CoPdTe4 (C2/m) by r2SCAN+rVV10 → reflectance at a wavelength of 450 nm 58 %, reflectance at a wavelength of 550 nm 61 %, reflectance at a wavelength of 633 nm 62 %, reflectance at a wavelength of 650 nm 61 %
BaPd2Sb2 (I4/mmm) by r2SCAN+rVV10 → worst-axis ρ0λ 37.6 ×10⁻¹⁶ Ω m²
Cs3NaSn4 (Cmcm) by r2SCAN → formation energy from the elements -0.40 eV atom⁻¹
Fe6LuSn6 (P6/mmm) by r2SCAN → density of states at the Fermi level 0.42 per eV per atom